Calculated properties

ZrSi<sub>5</sub>C<sub>3</sub>Ge<sub>3</sub> (space group P3m1) / DFT-PBE / mean density of states in a window of roughly ±0.4 eV centred on E<sub>F</sub> 0.241 states/eV per atom
NbVN<sub>2</sub> (space group Pmm2) / DFT-PBEsol / mean density of states in a window of roughly ±0.4 eV centred on E<sub>F</sub> 0.189 states/eV per atom
Sn<sub>2</sub>SiGeTe<sub>8</sub> (space group Pmmm) / DFT-PBEsol / mean density of states in a window of roughly ±0.4 eV centred on E<sub>F</sub> 0.755 states/eV per atom
IrNi3Si8 (space group P4/mmm) / DFT (LDA) / mean density of states in a window of roughly ±0.4 eV centred on E<sub>F</sub> 0.203 states/eV per atom
TaNbCo<sub>3</sub>Ga (space group P-6m2), uniaxial [0001] strain of -2.4% / DFT (LDA) / mean density of states in a window of roughly ±0.4 eV centred on E<sub>F</sub> 1.226 states/eV per atom
PtSi<sub>5</sub>C<sub>5</sub>Sn (space group P3m1), uniaxial [1-100] strain of +1.6% / DFT-PBEsol / mean density of states in a window of roughly ±0.4 eV centred on E<sub>F</sub> 0.127 states/eV per atom / elastic strain energy 2.736 meV atom⁻¹ / uniaxial normal stress (compression negative) 4.518 GPa
HfAl (space group P4/mmm) / DFT-PBE / mean density of states in a window of roughly ±0.4 eV centred on E<sub>F</sub> 0.704 states/eV per atom
HfZr<sub>2</sub>N<sub>3</sub> (space group C2/m), uniaxial [001] strain of -1% / TPSS / mean density of states in a window of roughly ±0.4 eV centred on E<sub>F</sub> 0.320 states/eV per atom